Simulation summary

## Pd5SbAs (P4/mmm)
r2SCAN results
plasma energy: 4.70 eV
rms Fermi velocity ⟨v_F²⟩^(1/2): 4.44 ×10⁵ m/s
product of electrical resistivity ρ and carrier mean free path λ: 11.9 ×10⁻¹⁶ Ω m²
minimum plasma frequency: 4.61 eV
highest plasma frequency ωp in any direction: 4.75 eV
product of bulk resistivity and mean free path (ρ0λ) along the optimal axis: 11.0 ×10⁻¹⁶ Ω m²

## TiZrSbAs (P-3m1)
r2SCAN results
Re εr at 633 nm wavelength: 3.1
ε2 at 633 nm: 19

## Rh3V2Ge (Cmmm)
r2SCAN results
minimum Rh–Ge interatomic distance: 2.58 Å
minimum V–Rh interatomic distance: 2.60 Å

## Ag2CuPt (P4mm)
r2SCAN results
Pt 5d contribution to N(EF) in states per eV per Pt atom: 0.41
Cu 3d contribution to N(EF) in states per eV per Cu atom: 0.15
Ag 4d contribution to N(EF) in states per eV per Ag atom: 0.045

## barium carbonate (R3m)
r2SCAN results
barium 5p occupation number per atom: 6.0
mean energy of the filled barium 5p states measured from the valence band edge: -10.69 eV
carbon 2p occupation number per atom: 1.4
mean energy of the filled carbon 2p states measured from the valence band edge: -5.71 eV
oxygen 2p occupation number per atom: 4.9
mean energy of the filled oxygen 2p states measured from the valence band edge: -2.93 eV

## Co4La2GeSi3 (P4mm)
r2SCAN results
lanthanum 5d occupation number per atom: 2.3
occupied La 5d band center relative to the Fermi level: -2.86 eV
lanthanum 4f occupation number per atom: 0.2
occupied La 4f band center relative to the Fermi level: -1.96 eV
cobalt 3d occupation number per atom: 7.9
occupied Co 3d band center relative to the Fermi level: -2.03 eV

## SnZnMg6 (Amm2)
r2SCAN results
unscreened Drude ħω_p: 6.03 eV
minimum Drude plasma frequency over polarization directions: 5.92 eV
lowest bulk plasmon energy: 11.84 eV
plasmonic FOM (−Re ε/Im ε) at 633 nm: 1.7
solar absorptance of an opaque sample: 16 %
daylight transmittance of a 10 nm film: 16 %

## TmHoCs2Se4 (P2/m)
r2SCAN+rVV10 results
b-axis electron effective mass: 0.41 m_0
electron effective mass along a direction 3° from [100]: 0.42 m_0
electron effective mass at 3° from the normal to the ab plane: 0.54 m_0

## Ti2O3F (Pmn2_1)
r2SCAN+U results
normalized volume derivative of the magnetic moment, (V/M)(dM/dV): 0.26
bulk modulus under hydrostatic loading: 179 GPa

## KAg2MnCl6 (P1)
r2SCAN+U+rVV10 results
Mn quadrupolar coupling constant CQ (absolute value): 3.80 MHz
maximum manganese nuclear quadrupole resonance (NQR) frequency: 1.10 MHz

## FeAs2O (Pmc21)
r2SCAN+rVV10 results
minimum As–O interatomic distance: 1.87 Å
minimum Fe–O interatomic distance: 1.93 Å
nearest-neighbour spacing d(As–As): 2.43 Å

## RhMnHf2 (Fm-3m)
r2SCAN results
average volume per atom: 16.4 Å³/atom